Computed values

At the DFT (r2SCAN) level, the (010) surface plane of K₅NbO₅ (C2/c, no. 15) shows a γ_surf of 0.35 J m⁻².
According to DFT (r2SCAN), the (201) surface plane of PdHf₇O₁₆ (P1, no. 1) (remark: may be polar) has a γ_surf of 1.40 J m⁻².
According to DFT (r2SCAN), the (21-1) surface plane of RbAgHfTe₂S (P2₁/m, no. 11) has a γ_surf of 0.30 J m⁻².
According to DFT (r2SCAN), the (001) surface plane of Hf₉Pd₄Au (P4/mmm, no. 123) has a γ_surf of 1.61 J m⁻².
At the DFT (r2SCAN) level, the (150) surface plane of Cs₅Rb₁₀Cu₁₅SbO₄(AsO₄)₉ (Cm, no. 8) (remark: may be polar) shows a γ_surf of 0.51 J m⁻².
According to DFT (r2SCAN), the (11-1) surface plane of Os₂GaAl₃ (C2, no. 5) (remark: may be polar) has a γ_surf of 2.21 J m⁻².
According to r2SCAN+U, the (211) surface of Cu2ZrO4 (I41/a) has a γ_surf of 1.39 J m⁻².
At the DFT (r2SCAN) level, the (0001) surface plane of ScInAl₂O₆ (R3, no. 146) (remark: may be polar) shows a γ_surf of 1.84 J m⁻².
At the DFT (r2SCAN) level, the (10-10) surface of MoP (P-6m2) shows a γ_surf of 2.29 J m⁻².
According to DFT (r2SCAN), the (110) surface of TiV2O7 (C2/c) has a γ_surf of 0.27 J m⁻².
According to DFT (r2SCAN), the (211) surface plane of NiGaAl (F-43m, no. 216) (spin polarisation off) has a γ_surf of 1.44 J m⁻².
According to DFT (r2SCAN), the (001) surface plane of Ba₂IF₃ (P4/nmm, no. 129) has a γ_surf of 0.05 J m⁻².
At the r2SCAN+rVV10 level, the (112) surface plane of Na₃Li₃Sb₂ (P-4m2, no. 115) shows a γ_surf of 0.56 J m⁻².
At the DFT (r2SCAN) level, the (10-14) surface plane of ZrFe₃ (R-3m, no. 166) shows a γ_surf of 2.50 J m⁻².
At the DFT (r2SCAN) level, the (010) surface plane of Tl₂SiO₅ (Pnnm, no. 58) shows a γ_surf of 0.65 J m⁻².
At the DFT (r2SCAN) level, the (1-10) surface of MnGa2 (P-1) shows a γ_surf of 0.87 J m⁻².
According to DFT (r2SCAN), the (01-15) surface of Al2F7 (R3m) (remark: may be polar) has a γ_surf of 0.95 J m⁻².
At the DFT (r2SCAN) level, the (110) surface plane of CoGe₂ (Fm-3m, no. 225) (spin polarisation off) shows a γ_surf of 1.20 J m⁻².
At the DFT (r2SCAN) level, the (001) surface plane of LuCo₂P₂ (I4/mmm, no. 139) shows a γ_surf of 1.61 J m⁻².
At the r2SCAN+rVV10 level, the (101) surface plane of Nb₃I₇ (Cmce, no. 64) (remark: perhaps lowered by a distortion) shows a γ_surf of 0.23 J m⁻².
At the DFT (r2SCAN) level, the (12-31) surface plane of V₂W (P-3m1, no. 164) shows a γ_surf of 3.10 J m⁻².
According to DFT (r2SCAN), the (10-1) surface plane of Fe₃Al₈ (C2/c, no. 15) has a γ_surf of 1.56 J m⁻².
According to r2SCAN+rVV10, the (100) surface plane of Cd₆GeTe₈ (Imm2, no. 44) has a γ_surf of 0.24 J m⁻².
According to DFT (LDA), the (111) surface of Y2PdAu3 (P4mm) has a γ_surf of 1.34 J m⁻².